Computed values

Compound	Space group	Method	Formation energy from the elements [eV atom⁻¹]
mercury beryllium oxide (HgBeO2)	#119	r2SCAN+rVV10	-1.5
Zr6ON6	P3m1	r²SCAN	-2.0
rubidium zirconium oxide (RbZr6O12)	#148	PBEsol	-3.2
cadmium platinum oxide (CdPtO3)	#148	r²SCAN	-0.9
tantalum aluminum silicide (TaAlSi)	#43	r²SCAN	-0.4
Cs12Ag5BiAuTa5Te20Se4	#22	r2SCAN+rVV10	-0.8
Ni3CuZn4	I4/mmm	r²SCAN	-0.2
B7C2N7	#8	r²SCAN	-1.2
TiSi2N4	#164	r2SCAN+rVV10	-1.4
Sr2V2AsO3	#129	r²SCAN	-2.3
CuGeO3	P42/nmc	r2SCAN+U+rVV10	-1.4
Y5Pd13 intermetallic	#6	r²SCAN	-0.8
K6Ba6In5AlP12	P21212	r2SCAN+rVV10	-0.8
Tl2Ge7S8	#14	vdW-DF3-opt2	-0.3
scandium gallium oxide (Sc2Ga4O9)	#12	r²SCAN	-2.7
Na6O(SO4)2	Fm-3m	r²SCAN	-1.9